[HSE12s] orthorhombic Nb2 Pd1 Si2 (space group No. 71), ε = +1.5% along [100], all other strain components zero: density of states within about 0.2 eV of the Fermi level = 0.222 states/eV per atom, energy relative to the unstrained cell = 3.556 meV/atom, uniaxial stress, positive in tension = 4.981 GPa
[GGA-PBEsol] trigonal C4 Si1 Ti2 V1 (space group No. 156): density of states within about 0.2 eV of the Fermi level = 0.351 states/eV per atom, shear modulus (Hill average) = 55.55 GPa, Young's modulus (Hill average) = 152.0 GPa, elastic constant C11 = 307.2 GPa, elastic constant C12 = 138.4 GPa, elastic constant C13 = 130.9 GPa
[LDA (VWN)] trigonal S4 Te2 Zr3 (space group No. 156): density of states within about 0.2 eV of the Fermi level = 0.271 states/eV per atom
[optB88-vdW] orthorhombic Ag1 In1 Pd1 Pt1 (space group No. 47): density of states within about 0.2 eV of the Fermi level = 0.219 states/eV per atom, mean Fermi velocity = 5.718 10⁵ m/s
[WC] cubic Be4 Ir1 Tl1 (space group No. 216): density of states within about 0.2 eV of the Fermi level = 0.182 states/eV per atom
[rev-vdW-DF2] trigonal C1 Cu1 Nb2 S2 (space group No. 156), -1.5% (11-20) biaxial strain, out-of-plane dimension fixed: density of states within about 0.2 eV of the Fermi level = 0.269 states/eV per atom
[PBEsol+U] ZnCdO2 (space group P4/mmm), +1.2% uniaxial strain along [001]: density of states within about 0.2 eV of the Fermi level = 0.105 states/eV per atom, energy relative to the unstrained cell = 0.696 meV/atom, uniaxial stress, positive in tension = 1.734 GPa
[HISS] tetragonal Nb2 V1 W3 (space group No. 123): density of states within about 0.2 eV of the Fermi level = 0.652 states/eV per atom
[r²SCAN] monoclinic Ge4 Lu1 Zr1 (space group No. 6): density of states within about 0.2 eV of the Fermi level = 0.273 states/eV per atom
[r²SCAN] trigonal Ga2 Mg1 Rh2 Zn1 (space group No. 164): density of states within about 0.2 eV of the Fermi level = 0.370 states/eV per atom, Drude plasma energy (mean over directions) = 6.277 eV, Drude plasma energy (in the basal plane) = 6.579 eV, Drude plasma energy (along c) = 5.626 eV, resistivity times mean free path, ρλ (mean over directions) = 10.08 10⁻¹⁶ Ω m², resistivity times mean free path, ρλ (in the basal plane) = 9.449 10⁻¹⁶ Ω m²
[GGA-PBEsol] tetragonal Co1 Ta2 (space group No. 140), -3% (001) biaxial strain, out-of-plane dimension fixed: density of states within about 0.2 eV of the Fermi level = 0.737 states/eV per atom, energy relative to the unstrained cell = 51.30 meV/atom, mean in-plane stress, positive in tension = -19.52 GPa
[LDA] orthorhombic Ag1 O2 Pd1 (space group No. 53): density of states within about 0.2 eV of the Fermi level = 0.543 states/eV per atom
[GGA-PBEsol] orthorhombic NiGe (space group Pnma), -2% biaxial strain in the (001) plane: density of states within about 0.2 eV of the Fermi level = 0.336 states/eV per atom, mean in-plane stress, positive in tension = -4.553 GPa
[GGA-PBEsol] cubic Cr1 Fe1 V2 (space group No. 225): density of states within about 0.2 eV of the Fermi level = 0.506 states/eV per atom, mean Fermi velocity = 2.805 10⁵ m/s
[HSE] TaRh2Ga (space group I4/mmm), on the lattice of HfRh2Ga: density of states within about 0.2 eV of the Fermi level = 0.320 states/eV per atom, mean Fermi velocity = 3.972 10⁵ m/s
[revTPSS] La2CuAu (space group Amm2): density of states within about 0.2 eV of the Fermi level = 0.885 states/eV per atom, mean Fermi velocity = 3.058 10⁵ m/s